[r²SCANh] corundum-type divanadium trioxide (space group R-3c, rhombohedral): computed min. direct gap = 1.51 eV, crystallographic density Dx = 4.96 g/cc; vs measured: density 4.87 g/cm³ (293 K); V2O3 (monoclinic, C2/c): optical gap 0.66 eV (low-temperature insulating phase)
[r²SCAN] Ti9In4C6 (space group P-3m1, trigonal): E_f = -0.8 eV/atom
[r²SCAN] Pt5Si3(121) (space group Pbam, orthorhombic): E_surf = 1.1 J/m²
[r²SCAN] fergusonite yttrium orthoniobate (space group C2/c, monoclinic), neutral missing oxygen atom: vacancy-induced change in total magnetic moment = 0.00 μB
[r²SCAN] MgZrCl6 (space group P-31c, trigonal): volume per atom = 27 Å3/atom
[HSE06] ordered In0.5Ga0.5Se (space group P63mc, hexagonal): computed min. direct gap = 1.31 eV, computed Eg^SOC = 1.28 eV
[HSE06 with spin-orbit coupling] NaBiS2 (space group C2/c): difference between the direct and fundamental band gaps (HSE06+SOC) = 0.00 eV, SOC-induced band gap narrowing (HSE06) = 0.87 eV
[r²SCAN] Ti3BN(21-1) (space group P21/m, monoclinic): E_surf = 2.2 J/m²